First-principles data

When FePd$_{6}$Au (P4/mmm) is calculated with MACE-MPA-0 (machine-learned potential), the c$_{44}$ is 82.14 GPa, the Hill-averaged Poisson ratio is 0.339, the speed of sound (longitudinal, polycrystalline) is 4.393 km/s, the aggregate shear-wave velocity V$_{S}$ is 2.167 km/s and the Debye temperature from elastic wave velocities is 291.1 K. When BiAs$_{2}$PSe$_{2}$Te$_{4}$ (Pm) is calculated with B3LYP (remark: doubtful), the calculated lowest direct bandgap is 0.825 eV.